GeHf6C6Sn (R3m) / PBEsol / formation enthalpy -0.07 eV per atom